SiMe3(OH) adsorbed on Si0.5Ge0.5(100)-(2×1), with one H on each dimer atom, coverage 0.82 per nm², intact | ωB97M-V//r2SCAN+rVV10 (remark: not checked against measurements; one random arrangement of the alloy) | adsorption energy, defined as E(adsorbate/surface) − E(surface) − E(free adsorbate): -0.46 eV
interstitial H near the interface of SiO2 on the polar faces of GaN, 0.1 Å into the amorphous SiO2 from interface 2, the N face, (000-1), of GaN against SiO2, bonded to 1 N at charge +1, bonded to 1 Si at charge -1 | r2SCAN meta-GGA (remark: one site in one model; shallow levels aren't counted) | stable charge state for EF from EV to EC in GaN: 1 e
vacancy-compensated ZrO2:Sr (space group P42/nmc, 6.25 at.% Sr on a cation basis, 3.12% of O sites empty, dopants successively filling neighboring cation planes ⊥ b of the polar phase), supercell of Zr30Sr2O62, σij = 0 for all components | DFT (PBEsol) (remark: not checked against measurements) | average high-frequency dielectric constant ε∞: 5.43
gas-phase electron-impact dissociative ionization WHF5 + e⁻ → F⁺ + WHF4 + 2e⁻ | ωB97M-V//ωB97X-D3(BJ) (remark: not checked against measurements) | thermodynamic energy threshold E_thr at 0 K: 21.65 eV
Si4O5N2 (amorphous), one NH3 molecule, passing through a ring of 8 Si, 4 N and 4 O at one periodic cell's bottleneck, centred 1.95 Å from the nearest atom of the undisturbed structure, closest contact 2.32 Å between H of the gas and O of the glass | r2SCAN+rVV10 (remark: not checked against measurements; a learned potential made the glass) | bottleneck energy of the easiest permeation path through the glass, relative to the permeant in vacuum: 0.57 eV | percolation barrier for diffusion through the glass, measured from the deepest site: 2.58 eV | permeation-barrier zero-point correction ΔE_ZPE: 0.11 eV
4H-SiC, iridium in an interstitial position, lowest-energy configuration for each charge state | HSE06 hybrid DFT (remark: not checked against measurements) | Fermi level above EV at which the stable charge state changes between 0 and -1, for a hydrostatic volume change of -1.5%: 1.899 eV | Fermi level above EV at which the stable charge state changes between 0 and -1, for a hydrostatic volume change of +1.5%: 1.944 eV | Fermi level above EV at which the stable charge state changes between 0 and -1, with +2% biaxial strain in the (001) plane: 2.038 eV | thermodynamic transition level (0/-1) relative to the valence band maximum, uniaxial stress along [100] giving -1% strain, energetically preferred orientation: 1.797 eV | thermodynamic transition level (0/-1) relative to the valence band maximum, uniaxial stress along [100] giving +1% strain, energetically preferred orientation: 1.965 eV
adsorbate-free anatase TiO2(101), ordered monolayer of the phosphonic acid C12H11O3P (R-PO(OH)2 → RPO3H* + H*, R = biphenyl-4-yl, H* on a surface anion), packing density 2.58 molecules/nm², 1 per supercell | BEEF-vdW on rev-vdW-DF2 geometries (remark: this kind of calculation missed its lab check; such changes were mostly too negative) | change in work function after coating, taken as the vacuum-level step with band bending neglected: -1.74 eV
SiH3SiH2 adsorbed on Si-precovered Ru(0001) with 11.8 Si atoms per nm², 1.02 nm² surface supercell | rev-vdW-DF2 (remark: this method missed its lab check on clean surfaces; the surface itself rearranges; the layer rearranges into a lower form than its reference) | E_form using SiH4 gas and H2 gas as references: -1.09 eV